Simulation summary

polycrystalline C54 TiSi2 interconnect line with a 0.5 nm nonconducting liner, aspect ratio 2, 295 K, diffuse walls, grain length = line width by r2SCAN + a Boltzmann-Landauer line model (remark: not checked against measurements; some of the line model's inputs missed their lab checks) -> resistance per length, 8 nm wide trench 4890 Ω/μm, resistance per length, 10 nm wide trench 2490 Ω/μm, resistance per length, 15 nm wide trench 775 Ω/μm, resistance per length, 20 nm wide trench 352 Ω/μm, resistance per length, 50 nm wide trench 34.7 Ω/μm